First-principles data

Crystal	Case	Method	Remark	Solution energy of samarium for host + bixbyite Sm2O3 → Sm-doped host + monoclinic HfO2 [eV per Sm]
t-Hf0.5Zr0.5O2 (101) slab in vacuum (P42/nmc, 6 cation layers)	indexed on a 3.6 × 3.6 × 5.2 Å cell, Hf and Zr in alternate planes, bare, doped with 2 Sm for Hf and 1 O vacancy per 45 Å² cell, dopants in the second cation layer	one-shot HSE06 on r²SCAN+rVV10 orbitals and geometries	not checked against measurements	-0.749